Calculated properties

AgTi4S8 (R-3m) was studied in DFT-r2SCAN, where its shortest Ti–S distance equals 2.43 Å and its shortest Ag–S distance equals 2.72 Å.

IrPtGa2 (P4/mmm) was studied in DFT-r2SCAN, where its n(Ir 5d) per atom summed over filled states equals 8.1, its band center ε_5d − EF of occupied Ir states equals -3.25 eV, its n(Pt 5d) per atom summed over filled states equals 8.9, its band center ε_5d − EF of occupied Pt states equals -4.38 eV, its n(Ga 4s) per atom summed over filled states equals 1.0 and its band center ε_4s − EF of occupied Ga states equals -8.31 eV.

Ba2Mg12Pt7 (P-6) was studied in DFT-r2SCAN, where its n(Ba 5p) per atom summed over filled states equals 6.0, its band center ε_5p − EF of occupied Ba states equals -13.56 eV, its n(Pt 5d) per atom summed over filled states equals 9.5 and its band center ε_5d − EF of occupied Pt states equals -3.17 eV.

Ba2MnPdO6 (R-3m) was studied in r²SCAN+U, where its mh (∥ ab) equals 14 m₀ and its hole effective mass along [001] equals 31 m₀.

Within r²SCAN+U, Ag2GaCrF8 (Cmmm) is found to have an effective hole mass parallel to a of 2.6 m₀ and a hole effective mass along [001] of 4.2 m₀.

Cu6IrO8Br (Fm-3m) was studied in DFT-r2SCAN, where its K0 equals 175 GPa.

Within DFT-r2SCAN, Ti5Pd3 (P4/mmm) is found to have a volume per atom of 16 Å³ per atom.

Co2PdS4 (Fd-3m) was studied in DFT-r2SCAN, where its elastic constant C11 equals 150 GPa, its elastic constant C12 equals 119 GPa and its elastic constant C44 equals 43.2 GPa.